Computed values

With DFT (r2SCAN), we obtain for Ta-Y-O glass (cation ratio Ta:Y = 77:23) (remark: a learned potential made the glass) a static k value of 18.925.

With r2SCAN+rVV10, we obtain for amorphous In55Sn45 oxide (remark: a learned potential made the glass; this method failed its lab check; its conductivities tend to be low) an Allen-Feldman thermal conductivity at 300 K of 0.791 W/m-K and a thermal diffusivity α at 300 K of 0.323 mm²/s.

With r2SCAN+rVV10, we obtain for amorphous Si52H48 at 2.115 g/cm³ (remark: a learned potential made the glass) a calculated pressure of 8.8 GPa.

With r2SCAN+rVV10, we obtain for titanium lanthanum oxide glass (Ti0.59La0.41O1.795) (remark: a learned potential made the glass) a harmonic specific heat at 500 K of 0.549 J/(g K) and a harmonic specific heat at 600 K of 0.566 J/(g K).

With r2SCAN+rVV10, we obtain for HfAlSiON glass (34.9 at.% Hf, 1.9 at.% Al, 1.9 at.% Si, 30.6 at.% O and 30.6 at.% N) (remark: a learned potential made the glass) a harmonic specific heat at 100 K of 0.110 J/(g K), a harmonic specific heat at 150 K of 0.159 J/(g K), a harmonic specific heat at 200 K of 0.200 J/(g K), a harmonic specific heat at 250 K of 0.231 J/(g K), a harmonic specific heat at 300 K of 0.255 J/(g K) and a harmonic specific heat at 400 K of 0.286 J/(g K).

Calculations on Te-Si glass (11 at.% Si, balance Te) with r2SCAN+rVV10 (remark: a learned potential made the glass) yield a mass density of 5.333 g/cm3, a Young's modulus of 18.509 GPa, a CN_avg of 2.407, an average bond distance of 2.741 Å and a ΔE_form of 0.093 eV/atom.

Calculations on hafnium lutetium oxide glass (Hf0.75Lu0.25O1.875) with r2SCAN+rVV10 (remark: a learned potential made the glass; this method failed its lab check; its conductivities tend to be low) yield an Allen-Feldman thermal conductivity at 300 K of 0.797 W/m-K and a thermal diffusivity α at 300 K of 0.319 mm²/s.

Calculations on holes trapped by the film itself in Sc2O3 glass (site-averaged) with hybrid DFT (HSE06) (remark: this method missed its lab check; a learned potential made the glass; only 1 of 6 sites gave a value) yield a vertical CTL (+2 → +1) vs. VBM of 5.40 eV, an E_CBM − ε_vert(+2→+1) of 0.19 eV, a vertical CTL (+1 → +2) vs. VBM of -0.61 eV and an E_CBM − ε_vert(+1→+2) of 5.93 eV.